Mo1 S1 Te1 (#160) by PET-OMat-S+D3(BJ) (machine-learned potential) → mean atomic volume 20 Å³/atom
ε-FeSi, biaxially strained by +1% in the (111) plane by PBE → mean atomic volume 11 Å³/atom
Hf1 Nb1 O6 Pb2 (#123) by PBEsol → E_f -2.3 eV atom⁻¹
MnCo4Ni3 (P-4m2), +1.6% biaxial strain in the (100) plane, other dimensions held by PET-OMat-S (machine-learned potential) → E(ε) − E(0) 6.317 meV atom⁻¹, half-trace of the in-plane stress tensor (compression negative) 5.674 GPa
W by PBEsol → density of states within about 0.2 eV of the Fermi energy 0.457 states/eV per atom, avg. Fermi velocity v_F 8.257 10⁵ m/s, G_VRH 157.2 GPa, aggregate Young's modulus Y (VRH) 406.3 GPa, single-crystal elastic constant C11 547.5 GPa, single-crystal elastic constant C12 214.6 GPa [experiment: shear modulus = 160.6 GPa (bcc), Young's modulus = 400 GPa (bulk), C11 = 522.7 GPa (bcc, 298 K), C12 = 198 GPa (bcc, single crystal, 298 K)]
Hf1 O8 Sn3 (#47), biaxially strained by +3% in the (010) plane by PBEsol → a-axis length 3.301 angstrom, b 6.681 angstrom, unit-cell edge length c 6.994 angstrom, density ρ 7.134 g/cm³, average distance from each atom to its closest neighbor 2.090 angstrom, minimum distance from Sn to its nearest neighbors 2.058 angstrom
Lu2BiAlO6 (I4/m) by TPSS → theoretical minimum direct energy gap 2.039 eV
As5 Ga3 In4 P2 (#160), biaxially strained by +1.2% in the (0001) plane by PBE → a-axis length 4.245 angstrom, unit-cell edge length c 71.86 angstrom, density ρ 4.908 g/cm³, average distance from each atom to its closest neighbor 2.546 angstrom, minimum distance from Ga to its nearest neighbors 2.483 angstrom, longest Ga bond length in the first coordination shell 2.568 angstrom